DFT results

crystal  case  functional  remark  TS energy shift, covered minus clean surface, gas-referenced [eV]
reaction AlH3(N(CH3)3)* → AlH3* + N(CH3)3* on Mo(110) precovered with 2.3 acac per nm²  1.75 nm² cell, acac: acetylacetonate  rev-vdW-DF2  this method missed its lab check on clean surfaces' barriers; the layer has a lower arrangement that the search missed; the clean surface was searched harder than the layer; only an estimate, as no saddle converged; the clean surface's cell may differ in width  0.58
the reaction ScCp2Cl* → ScCp2* + Cl* on Al/Sc-terminated Al3Sc(111) precovered with 6.9 Cl per nm²  2.03 nm² cell  rev-vdW-DF2  this method missed its lab check on clean surfaces' barriers; the barrier may be too high, as the path starts above the reactants' lowest state  0.88